DFT results

[r2SCAN] (100)-oriented La2Rh2Au surface (P4/mbm, #127), 7.4 Å film: calculated electronic band gap = 0.00 eV
[HSE06] (110)-oriented MgZrIrIn surface (F-43m, #216), 4.6 Å film: calculated electronic band gap = 0.00 eV